Simulation summary

La2PtO4 (lanthanum platinum oxide) (space group Cmce)
functional: r2SCAN
formation energy from the elements: -2.8 eV atom⁻¹

Th3Cd2C (thorium cadmium carbide) (space group P4132)
functional: r2SCAN
density: 10.59 g/cm3
formation energy with respect to competing phases: 81 meV atom⁻¹
cohesive energy of the solid: 4.82 eV atom⁻¹
Fermi-level density of states: 0.71 per eV per atom